Simulation summary

MgBe2Cl6 [C2] was studied in r2SCAN+rVV10, where its mean atomic volume equals 22.2 A^3/atom.